DFT results

hexagonal V2GaC [P63/mmc], Ir_Ga, dopant: Ir, 25%; r²SCAN; average DOS within approximately ±0.4 eV of the Fermi level: 0.533 states/eV per atom
tetragonal Nb3Si2 [P4/mbm], (101) facet, film thickness 7.7 Å; HSE; E_vac − E_F: 3.8 eV
SrCaGaSi [Amm2], Sc substituting for Ca, 1 in 7; GGA-PBEsol (remark: doubtful: it relaxed to a cell whose proportions differ from the given one's by over 8%); substitution energy: 0.2 eV
tetragonal VWGeSi3 [P4mm], (110) facet, film thickness 4.5 Å; LDA; average DOS within approximately ±0.2 eV of the Fermi level: 0.766 states/eV per atom
monoclinic Rh2In5 [C2/m], (100) facet, film thickness 13.2 Å; r²SCAN; surface energy γ: 1.0 J/m²
CoSbS3 [C2/m], sheet, 1 layer; rev-vdW-DF2 (remark: doubtful: the gap is so narrow that the bands may be inverted); conduction-band effective mass: 1.34 m_e
half-Heusler TiNiSb, (110) facet, film thickness 6.2 Å; HISS; average DOS within approximately ±0.2 eV of the Fermi level: 0.523 states/eV per atom
NaCl-type scandium monosulphide; HSE; average DOS within approximately ±0.4 eV of the Fermi level: 0.441 states/eV per atom
monoclinic Si2SO3 [C2]; r²SCAN; G_VRH: 31.73 GPa; Hill-averaged Young's modulus: 71.56 GPa; mixing energy relative to SiS2 and SiO2 in the I-42d structure: 60.69 meV/atom; Poisson's ratio (Hill): 0.128; polycrystalline longitudinal sound velocity: 5.722 km s⁻¹; transverse wave speed c_T in a polycrystalline solid: 3.738 km s⁻¹
tetragonal La4CoTe2 [I4/mmm]; r2SCAN+rVV10; average DOS within approximately ±0.2 eV of the Fermi level: 0.725 states/eV per atom
tetragonal K2ICl [P4/mmm]; GGA-PBEsol; computed band gap: 4.2 eV
tetragonal Cs2MgCl4 [I4/mmm]; r²SCAN; heat of formation: -2.3 eV per atom
trigonal Ti2Ni3CuAl2 [P3m1], Co_Ni (next to 3 Al, 1 Cu, 3 Ni and 4 Ti), 1 in every 12 substituted; GAM; average DOS within approximately ±0.4 eV of the Fermi level: 0.719 states/eV per atom
rhombohedral Ca3Cu4 [R-3], Ag_Cu (site 1 of 3), 1 in every 16 substituted; HSEsol; average DOS within approximately ±0.4 eV of the Fermi level: 0.379 states/eV per atom
θ-CuGa2 [P4/mmm], Zn substituting for Cu, 1 in 8; LDA; average DOS within approximately ±0.4 eV of the Fermi level: 0.271 states/eV per atom
Ba2LuWO6 [Fm-3m], Y substituting for Lu, 1 in 4; HSE; average DOS within approximately ±0.4 eV of the Fermi level: 0.262 states/eV per atom